Compound & Method & Interface energy [J m-2] \\
\hline
Sb on AlN(10-10) & r2SCAN & 1.86 \\
Mg2Er on ZnO (0001) & r2SCAN & -7.55 \\